First-principles data

BiSbBr6 (space group R3); r2SCAN+rVV10; hole mass (harmonic mean over directions): 5.186 m_e
NaLi2Ga3S3Se3 (space group P31m); RPBE (remark: doubtful); hole mass (harmonic mean over directions): 0.514 m_e
CdHgZn2S4 (space group P3m1); vdW-DF-cx; hole mass (harmonic mean over directions): 0.308 m_e
Pb2MoWO8 (space group I-4); GGA-PBEsol; hole mass (harmonic mean over directions): 1.366 m_e; highest zone-centre vibration of the computed cell: 896.0 cm⁻¹; energy of mixing from PbWO4 and PbMoO4 in the I41/a structure: 0.193 meV/atom